DFT results

compound, symmetry, system, method, bulk modulus [GPa], lab value
FeOsO4, P2/c, -, r2SCAN+U, 180, -
MgBeSi, P4/nmm, -, r²SCAN, 82, -
RhAsS, Pca21, no spin, r²SCAN, 155, -
Cs2Mn3Cl8, C2/m, -, r2SCAN+U+rVV10, 22, -
GdScAl2, Fm-3m, -, r²SCAN, 70, -
Ni2Ir3Be, P4/mmm, -, r²SCAN, 279, -
Ti2Ga2Al3Ge, C222, -, r²SCAN, 118, -
BaSc2OF6, Amm2, -, r²SCAN, 99, -
YMgPt2, Fm-3m, -, r²SCAN, 117, -
InAl2Cl5F2, C2/m, -, r2SCAN+rVV10, 28, -
ZrNiGe, Pnma, -, r²SCAN, 163, -
fergusonite LaNbO4, -, -, r²SCAN, 102, bulk modulus 111 GPa
cubic Rb2Te, -, -, r2SCAN+rVV10, 13, -
EuRhAs, Pnma, -, r²SCAN, 81, -
TiNbAlB6, P-6m2, -, r²SCAN, 257, -
LaAl, Pm-3m, -, r²SCAN, 51, -